Computed values

La2CoRhO6 (R-3), (11-20) surface, 5.6 Å film; DFT-HSE06; maximum site-projected spin moment: 1.831 μB
BaMgAu, thin film exposing the (101) face, thickness ≈ 12 Å, indices referred to the ordered cell; DFT-r2SCAN; work function φ: 3.40 eV
IrB(11-20) (P-6m2), film 10.6 angstroms in thickness; SevenNet-0 (machine-learned potential); γ_surf: 1.44 J m-2
VPd2Cu (P4/mmm); DFT-r2SCAN; density of states within about 0.2 eV of the Fermi energy: 0.864 states/eV per atom
CaMg5P4(11-20) (P-3m1), film 4.2 angstroms in thickness; DFT (LDA) (remark: doubtful: it includes the strain energy of another functional's geometry); γ_surf: 0.93 J m-2
Hf4PdCu(110) (P4/mmm), film 4.5 angstroms in thickness; N12; density of states within about 0.2 eV of the Fermi energy: 1.296 states/eV per atom
Ba2SeTe (P4/mmm), neutral barium vacancy (V_Ba) (next to 4 Se and 2 Te), periodic cell with 32 atoms; DFT (LDA) (remark: doubtful: the moment doesn't fit the electron count, so bands are partly filled on this k-mesh); computed largest energy gap near the Fermi level: 1.723 eV; computed HOMO-LUMO gap: 0.000 eV
RuFeSi (Cmcm), (100) surface, 3.8 Å film; rVV10+SOC; computed band gap Eg: 0.00 eV
Cs3K2AuAs2(11-20) (R-3m), film 11.9 angstroms in thickness; HISS; computed band gap Eg: 0.82 eV
CaRuBi2O8 (P2/m); DFT-PBEsol; density of states within about 0.4 eV of the Fermi energy: 0.440 states/eV per atom
TaW3S3Se5 (Cm), neutral selenium vacancy (V_Se) (site 1 of 5), periodic cell with 24 atoms; r2SCAN+rVV10; mean outward displacement of first-shell atoms from the defect site: -0.056 Å; largest displacement of a host atom: 0.082 Å
BaPtGa3 (C2/c), cadmium replacing gallium (Cd_Ga) (5-fold site), 1 out of 18; DFT-PBEsol; density of states within about 0.4 eV of the Fermi energy: 0.468 states/eV per atom
CaNi5 (P6/mmm); HISS; density of states within about 0.4 eV of the Fermi energy: 0.321 states/eV per atom; spin polarization ratio near the Fermi energy: -32.31 %; maximum site-projected spin moment: 0.909 μB
Hf3ZrS8 (Cm); r2SCAN+D3(BJ); ρ_calc: 5.414 g/cm^3; average nearest-neighbor distance ⟨dNN⟩: 2.537 Å; cell parameter a: 24.50 Å; unit cell dimension b: 3.635 Å; lattice parameter c: 6.294 Å; β angle of the conventional unit cell: 104.9 °
HfZr4PtS12 (C2/m); rev-vdW-DF2; cell volume per atom: 21.9 Å³/atom
ScNiP(001) (Pnma), film 10.5 angstroms in thickness; WC (remark: doubtful: it includes the strain energy of another functional's geometry); γ_surf: 2.35 J m-2
Sr3Pd4Sn7 (P-1), gold replacing palladium (Au_Pd) (5-fold site), 1 out of 8; DFT-PBEsol; substitutional energy: 0.39 eV
SbS (P-3m1), neutral S-on-Sb antisite (site 3 of 3), 36-atom cell, S-rich; MACE-MPA-0 (machine-learned potential) (remark: doubtful: it includes the strain energy of another functional's geometry); E_form: -0.58 eV
CaOCl (C2/m); rVV10 (remark: without LO-TO splitting); highest optical phonon frequency at Γ: 816 cm-1
TiTe (P4/nmm); r2SCAN+D3(BJ); cell parameter a: 3.563 Å; lattice parameter c: 7.005 Å; ρ_calc: 6.555 g/cm^3; average nearest-neighbor distance ⟨dNN⟩: 2.801 Å; average distance from Te to its 5 nearest neighbors: 2.807 Å
Ra2SrPtO6 (Fm-3m), lutetium replacing radium (Lu_Ra), 1 out of 8; DFT-r2SCAN; density of states within about 0.4 eV of the Fermi energy: 0.625 states/eV per atom
Mg2Hg4Se3Te3 (P1), neutral mercury vacancy (V_Hg) (site 3 of 4), periodic cell with 36 atoms; DFT-r2SCAN; mean outward displacement of first-shell atoms from the defect site: -0.201 Å; largest displacement of a host atom: 0.378 Å
Nb3S4 (P63/m), Al substituting for Nb, 1 in 12; DFT-r2SCAN; substitutional energy: 1.15 eV
wurtzite ZnSe, beryllium replacing zinc (Be_Zn), 1 out of 24; DFT-r2SCAN; computed largest energy gap near the Fermi level: 2.007 eV; computed HOMO-LUMO gap: 2.007 eV [experimental value: undoped ZnSe (wurtzite, P63mc): band gap 2.8 eV (300 K, direct)]
BaPdAg2Ga4 (R-3m); MACE-MPA-0 (machine-learned potential); Hill shear modulus: 15.95 GPa; Hill Young's modulus EH: 43.30 GPa; single-crystal elastic constant C11: 87.61 GPa; single-crystal elastic constant C12: 51.55 GPa; single-crystal elastic constant C13: 32.75 GPa; single-crystal elastic constant C33: 61.32 GPa
GaAlS2Se (Cm), (010) surface, 9.3 Å film; r2SCAN+rVV10 (remark: doubtful: the cells may differ in a second way, such as a distortion that only some of them made, so their differences needn't come from the stated change); γ_surf: 0.62 J m-2
CaMnIn4Se8 (R3m), arsenic replacing selenium (As_Se) (next to 4 In), 1 out of 16; MACE-MPA-0 (machine-learned potential); substitutional energy: 1.01 eV
Co2PtNi4(010) (Imm2), film 3.5 angstroms in thickness; AM05 (remark: doubtful: it includes the strain energy of another functional's geometry); γ_surf: 2.85 J m-2
Mg3PdIn, thin film exposing the (001) face, thickness ≈ 9 Å, indices referred to the ordered cell, Al substituted for the outermost In; TM; work function φ: 3.80 eV
InGaS2 (I4/mcm); DFT-PBEsol; density of states within about 0.4 eV of the Fermi energy: 0.098 states/eV per atom
Co2AuSn (Pmmm), neutral tin on the gold site (Sn_Au), +1% biaxial strain in the (100) plane ({110} in the parent tetragonal cell), 32-atom supercell; DFT-PBEsol; mean outward displacement of first-shell atoms from the defect site: 0.004 Å; largest displacement of a host atom: 0.103 Å
SnGe4Si(100) (I-4m2), 8.2 Å film with H-terminated surfaces; PET-OMat-S (machine-learned potential); excess energy per unit surface area vs. the bulk and free H2 molecules: 0.222 J m-2